Computed values

transition-state theory on HSE06-D3(BJ)//r2SCAN+rVV10 gives the reaction O-Mo(NtBu)2(NMe2)* + H → O-Mo(NtBu)2* + HNMe2 (ligand's removal by a hydrogen atom; following O-H* + Mo(NtBu)2(NMe2)2 → O-Mo(NtBu)2(NMe2)* + HNMe2; the grafted Mo is bonded to one O of the surface) on α-cristobalite SiO2(101) with 4.9 single silanols per nm² (1.63 nm² cell) (remark: not checked against measurements; the surface has already gained unpaired spins) a log10(k/s⁻¹) from the adsorbed state at 100 °C of 9.6, a log10(k/s⁻¹) from the adsorbed state at 200 °C of 10.4, a log10(k/s⁻¹) from the adsorbed state at 300 °C of 10.8 and a log10(k/s⁻¹) from the adsorbed state at 400 °C of 11.2.
r2SCAN with HSE06 band edges gives P at the Zr position in polar orthorhombic zirconia (μ$_{i}$ = μ$_{i}$(pure element) for every species) (remark: not checked against measurements) a formation energy (E$_{F}$ = E$_{g}$/2) of 6.40 eV and a most stable charge state with the Fermi level at midgap of 1 e.